First-principles data

Al11O15N (P1) / GW (G₀W₀@r2SCAN) / theoretical band gap 7.43 eV
MgZn<sub>2</sub>F<sub>6</sub> (P-31m) / HSE06 / theoretical band gap 7.07 eV
NaHgCdF<sub>6</sub> (Pc) / HSE06 / theoretical band gap 1.85 eV
Sr<sub>2</sub>ZnCoO<sub>2</sub>S<sub>2</sub> (P3m1) / r²SCAN / theoretical band gap 1.46 eV
Pt<sub>7</sub>SnGe<sub>2</sub> (I4/mmm) / HSE06 / theoretical band gap 0.00 eV
NbOCl3 (P-421m) / HSE06 / theoretical band gap 4.07 eV
BaNiSbH2 (P63/mmc) / HSE06 / theoretical band gap 0.00 eV
Sr<sub>2</sub>Mo<sub>2</sub>O<sub>5</sub>N (Pmmm) / HSE06 / theoretical band gap 0.00 eV
K<sub>3</sub>Sr<sub>2</sub>WO<sub>6</sub> (P-1) / r2SCAN+U / theoretical band gap 1.52 eV
Sc2Pt3AuSi4 (P-4m2) / r²SCAN / theoretical band gap 0.00 eV
Cd<sub>2</sub>SnBr<sub>6</sub> (C2/m) / HSE06 / theoretical band gap 3.04 eV
RbMnHfS<sub>3</sub> (Cmcm) / HSE06 / theoretical band gap 0.00 eV